DFT results

| compound | symmetry | theory | E_f [eV/atom] | measured |
|---|---|---|---|---|
| RbMnF6 | P-1 | r2SCAN | -2.5 | - |
| NaFeO3 | Pm-3m | r2SCAN+U | -1.2 | - |
| CuFe2InSe4 | I-42m | r2SCAN | -0.4 | - |
| vacancy-ordered double perovskite Cs2GeCl6 | Fm-3m | PBE | -1.5 | formation enthalpy -1451 kJ/mol (single crystal, 298 K) |
| Tl2Hg2CdTe4 | Cc | r2SCAN+rVV10 | -0.3 | - |
| Li2Cu2Co5O10 | P-3m1 | r2SCAN | -1.4 | - |
| PH3Cl2 | R-3m | r2SCAN+D4 | -0.4 | - |
| Ag3HgCl6 | P21/c | r2SCAN+rVV10 | -0.7 | - |